Relaxed structures from a DFT study of the gas-phase oxidative addition Ru(CH3)Cp(CO) + CH3CH2I → Ru(C2H5)(CH3)CpI(CO)

They can include metastable forms and fragments. Learned potentials proposed many of the starting structures.

A free molecule (9 C, 13 H, 1 I, 1 O and 1 Ru atoms, singlet), relaxed in ωB97X-D3(BJ):
25
pbc="F F F"
Ru 0.358 0.347 0.047
C -0.575 -0.663 1.756
H 0.156 -0.697 2.572
H -1.357 0.034 2.082
C -1.148 -2.05 1.492
H -1.541 -2.474 2.432
H -0.397 -2.76 1.11
H -1.985 -2.038 0.776
C 2.338 1.118 -0.384
H 3.035 0.975 0.45
H 2.734 0.623 -1.284
H 2.244 2.196 -0.554
C -1.776 0.355 -0.662
H -2.619 0.132 -0.012
C -0.993 -0.599 -1.388
H -1.156 -1.674 -1.42
C 0.024 0.12 -2.092
H 0.775 -0.31 -2.752
C -0.142 1.513 -1.794
H 0.482 2.326 -2.159
C -1.252 1.651 -0.919
H -1.601 2.58 -0.472
C 1.524 -1.022 0.485
O 2.245 -1.874 0.735
I 0.629 2.191 1.952

The reactants' complex (9 C, 13 H, 1 I, 1 O and 1 Ru atoms, singlet), relaxed in ωB97X-D3(BJ):
25
pbc="F F F"
Ru 0.443 -0.029 -0.605
C 2.521 0.134 -1.025
H 3.185 -0.353 -0.29
H 2.744 -0.32 -2.005
H 2.814 1.197 -1.078
C 0.053 1.163 -2.449
H 0.865 1.541 -3.068
C -0.535 -0.136 -2.552
H -0.311 -0.883 -3.311
C -1.558 -0.23 -1.537
H -2.216 -1.083 -1.373
C -1.549 0.974 -0.792
H -2.21 1.219 0.04
C -0.542 1.843 -1.358
H -0.297 2.847 -1.016
C 0.776 -1.8 -0.213
O 0.968 -2.916 0.006
C -0.987 -1.147 2.787
H -1.302 -1.275 1.74
H -0.192 -1.88 2.993
H -1.845 -1.371 3.442
C -0.513 0.271 3.031
H -1.293 1.015 2.822
H -0.138 0.428 4.051
I 1.12 0.791 1.761
